Simulation summary

r2SCAN meta-GGA run on (112̄0) Ba₂Ga₃Si surface (space group P6̄m2, #187), t_film = 6.5 Å finished: work function = 3.09 eV
HSE06 hybrid DFT run on (010) Au₆In₃Sb₂ surface (space group P2₁/c, #14), t_film = 11.3 Å finished: work function = 4.37 eV
HSE06 hybrid DFT run on (110) TaMoN surface (space group P4/nmm, #129), t_film = 8.7 Å finished: work function = 3.72 eV
optPBE-vdW run on La₃Bi₂Se, (101̄0)-oriented film, with a thickness of about 12 Å, orientation given in the ordered crystal's own axes finished: work function = 3.49 eV